Computed values

* Al₂O₃(0001) (α phase, clean surface), surface Al atom (bonded to 5 O; 0.6 Å below the adsorbate-free surface's top heavy atom) beside reacted ZnEt2 (split into C2H5Zn (on O) and C2H5 (on Al)), coverage 0.73 per nm²: HSE06 ΔSCF on r2SCAN+rVV10 geometries (remark: its lab check passed, but had no case like this; its calibration, in a metal, may not carry over; other products may be lower) core-level Al 2p3/2 binding energy (from the vacuum level of the adsorbate-free surface, calibrated to one measured line) 78.50 eV